DFT results

Formula; Space group; Theory; Computed band gap [eV]
S₆Sn₂Ta; R-3; HSE06 hybrid DFT; 0.0
BrC₅Cl₂I₂N; P2₁/c; HSE06+D3(BJ); 3.8